Computed values

r²SCAN+rVV10 predicts that the band of the antisymmetric Hf-Cl stretch of Cl bonded to Hf (one mode per cell) at the reacting site before the step O-HfCl3* + tBuOH → O-HfCl2(OtBu)* + HCl (earlier: HfCl4 binds at O-H and loses Cl as HCl) on α-cristobalite SiO$_2$(101) with a single-silanol density of 4.9 nm⁻² (supercell cross-section 1.6 nm²) (remark: such values missed their lab check in r2SCAN+rVV10; less sure, as it couples to atoms that were held) has a harm. freq. of 356 cm^-1 and a harmonic vibrational frequency upon H-to-D isotopic substitution of 353 cm^-1.